Simulation summary

formula & case & functional & remark & charge state stable for all Fermi levels in the Ge band gap [e] \\
\hline
a Ge dangling bond (backed by three Ge) with added F near the interface of GeO2 on Ge(001) & 1.5 Å into the Ge from interface 2 & DFT (r2SCAN) & one site in one model; shallow levels aren't counted; a lower structure may be missing & 0.00 \\